formula & space group & case & theory & result & measured \\
\hline
Al3As2Sb & P3m1 & - & r2SCAN meta-GGA & unit-cell edge length a 4.131 Å; c 10.14 Å; crystallographic density D_x 3.905 g/cm³; mean nearest-neighbor separation 2.492 Å; smallest first-neighbour distance of aluminum 2.461 Å; distance from aluminum to the furthest atom in its first coordination sphere 2.659 Å & - \\
BiAuIn2 & F-43m & - & PET-OMat-S (machine-learned potential) & ΔE_f 0.05 eV atom⁻¹ & - \\
Ru6MoW & P-6m2 & +3% biaxial strain parallel to (0001), zero out-of-plane strain & GGA-PBE & calculated bandgap 0.00 eV & - \\
La4Y2O9 & C2/m & - & RPBE & CBM effective mass 1.50 m_e & - \\
VWS3Se & P3m1 & uniaxial [11-20] strain of +2% & HSE03 & magnetic moment 0.17 Bohr magnetons per atom & - \\
NbAlPb2O6 & P4/mmm & - & PBE0@PBE & calculated lowest direct bandgap 2.991 eV & - \\
AlGaY6N8 & C2/m & - & GGA-PBEsol & directional harmonic mean hole mass ⟨1/m_h*⟩⁻¹ 0.452 m_e; G_VRH 87.93 GPa; Hill Young's modulus E_H 226.7 GPa & - \\
SrSbP & P4/nmm & ε_biax = +1.6% in the (001) plane & r2SCAN meta-GGA & volume per atom 29.9 A^3/atom & - \\
Sn2STe & Pm & ε_biax = -0.75% in the (010) plane & GGA-PBE & energy difference ΔE with respect to the unstrained lattice 0.539 meV per atom; average in-plane normal stress (+ tensile, − compressive) -0.377 GPa & - \\
Al6InN5As2 & Imm2 & - & GGA-PBEsol & ΔE_f -0.80 eV atom⁻¹ & - \\
Mo2S3Se & - & sheet, +0.75% uniaxial strain along a shortest lattice vector & GFN1-xTB (tight binding) & CBM effective mass 0.54 m_e & - \\
Se & P3_121 & under uniaxial strain of +2% in the [0001] direction, other dimensions fixed & PBE+D3 & calculated bandgap 0.46 eV & unstrained Se (gray, helical chains, P3121): band gap 1.84 eV \\
Ti2Nb2Se5Te3 & Pm & - & PBE+D3(BJ) & volume per atom 22.8 A^3/atom & - \\
MgSrCl4 & Cmc2_1 & - & GGA-PBE & min. optical phonon freq. at Γ (imag. as negative) 31.60 cm⁻¹; mean clamped-ion dielectric constant 2.933; static refractive index n(0) averaged over directions 1.713 & - \\
LiBr & P6_3/mmc & - & r2SCAN meta-GGA & ΔE_f -1.82 eV atom⁻¹ & LiBr (NaCl type, Fm-3m): formation enthalpy -83.9 kcal/mol (298 K) \\
MoSeTe & P-6m2 & - & DFT-LDA & min. optical phonon freq. at Γ (imag. as negative) 29.14 cm⁻¹ & - \\